Sn₃RbAs₃ (space group Pnma) | r²SCAN+rVV10 | D_calc: 5.28 g/cm^3 | E_hull (compound itself excluded from the hull): -47 meV/atom | cohesive energy: 3.25 eV per atom
VZn₂N₃ (space group Cmc2₁) | LDA | D_calc: 5.64 g/cm^3
Sr₂Sb₂O₂Se₃ (space group C2/m) | r2SCAN | D_calc: 5.30 g/cm^3 | E_hull (compound itself excluded from the hull): -18 meV/atom | cohesive energy: 4.11 eV per atom
Zn₂AsO₄H (space group P1) | r2SCAN | D_calc: 3.78 g/cm^3 | E_hull (compound itself excluded from the hull): 56 meV/atom | cohesive energy: 3.83 eV per atom
actinium tribromide (space group P6₃/m) | r²SCAN+rVV10 | D_calc: 5.82 g/cm^3 | E_hull (compound itself excluded from the hull): -432 meV/atom | cohesive energy: 4.46 eV per atom [measured: density = 5.85 g/cm³ (printed as specific gravity)]
SrHSeBr (space group C2/m) | optB86b-vdW | D_calc: 3.53 g/cm^3 | E_hull (compound itself excluded from the hull): 91 meV/atom
SnTlF₅ (space group P4/m) | r²SCAN+rVV10 | D_calc: 5.58 g/cm^3 | E_hull (compound itself excluded from the hull): 18 meV/atom | cohesive energy: 4.01 eV per atom
CaCsICl₂ (space group Cmcm) | r²SCAN+rVV10 | D_calc: 3.57 g/cm^3 | E_hull (compound itself excluded from the hull): 62 meV/atom | cohesive energy: 3.77 eV per atom